First-principles data

Task: estimate the DFT-r2SCAN result for LaYO3 [P3m1].
Answer: average volume per atom 15 A^3/atom

Q: What does DFT (LDA) give for SrHfP2 [R-3m, No. 166]?
A: The enthalpy of formation is -1.3 eV atom⁻¹.

Task: estimate the PET-OMAD-S (machine-learned potential) result for CdPb3Te4 [Pm-3m, No. 221] (+2.4% (001) biaxial strain).
Answer: E(ε) − E(0) 12.63 meV atom⁻¹ and ⟨σ_∥⟩ (tension positive) 2.443 GPa

Q: What does DFT-PBE give for Cd2AsCl [P3m1, No. 156] (-1% (0001) biaxial strain)?
A: The average volume per atom is 31 A^3/atom.

Q: What does DFT (LDA) give for WTaS2Se2 [P-6m2, No. 187]?
A: The near-Fermi-level density of states (DOS, window half-width ≈ 0.2 eV) is 0.453 states/eV per atom.

Task: estimate the DFT-PBEsol result for FeCoB2 [I-4m2] (+2% uniaxial strain along [100]).
Answer: theoretical E_g 0.0 eV

Task: estimate the r2SCAN+rVV10 result for BiTaC2 [R3m, No. 160].
Answer: average volume per atom 19 A^3/atom

Task: estimate the DFT (LDA) result for CdSn3O4 [Cm].
Answer: theoretical lowest direct band-gap energy E_dir 0.945 eV

Task: estimate the optB88-vdW result for Sr6SnGeO2 [Pmma, No. 51] (Pmma ordering, 67% unlike pairs) (remark: doubtful: it includes the strain energy of another functional's geometry).
Answer: energy difference ΔE with respect to the Imm2 ordered configuration -0.447 meV atom⁻¹

Q: What does MACE-MPA-0 (machine-learned potential) give for PbGeZrTiO6 [Pmm2, No. 25] (remark: doubtful: it relaxed to a cell whose proportions differ from the given one's by over 8%)?
A: The enthalpy of formation is -2.5 eV atom⁻¹.

Q: What does PBE+U give for BaCoC2O6 [C2/m, No. 12]?
A: The average volume per atom is 13 A^3/atom.

Task: estimate the DFT-PBEsol result for Ag2CuSn [P3m1, No. 156] (6 GPa).
Answer: average volume per atom 17 A^3/atom